Computed values

compound	expt.	theory	mean density of states in a window of roughly ±0.2 eV centred on EF [states/eV per atom]	average Fermi velocity [10⁵ m/s]	G_Hill [GPa]	Hill Young's modulus EH [GPa]	elastic stiffness c11 [GPa]	elastic stiffness c12 [GPa]
fcc copper	shear modulus 45 GPa (fcc), Young's modulus 120 GPa (hard drawn), C11 168.4 GPa (fcc), C12 121 GPa (fcc, single crystal)	vdW-DF-cx	0.289	11.29	66.19	176.1	217.5	150.9